Calculated properties

According to r²SCAN, S_{i} migration in tetragonal TiAlN2 (space group I41/amd) (S displacing N from its lattice site at rest, top saddle point for migration within (001), 1 N + 1 Al neighbours, N host atoms off their ideal sites) has a S vibrational energy ħω (lowest of three modes, frozen host lattice) of 48 meV, a ħω_2 of S in the frozen host (ω1 ≤ ω2 ≤ ω3) of 54 meV and a highest vibrational mode energy ħω of S (host atoms fixed) of 66 meV.